Q: What does DFT-r2SCAN give for Be3B2N4 (P6_3/mmc)?
A: The formation energy per atom is -1.06 eV per atom.

Task: estimate the DFT-r2SCAN result for rock-salt InSb (Fm-3m).
Answer: formation energy per atom -0.05 eV per atom
Experimentally, InSb (F-43m) has a formation enthalpy of -30.5 kJ/mol (298.15 K).

Task: estimate the r²SCAN+rVV10 result for SrNi2F6 (P-31m).
Answer: formation energy per atom -2.92 eV per atom

Task: estimate the r²SCAN+rVV10 result for NaTe (Pbam).
Answer: formation energy per atom -0.81 eV per atom
Experimentally, NaTe (phase not stated) has a formation enthalpy of -173.3 kJ/mol, or -0.8981 eV/atom.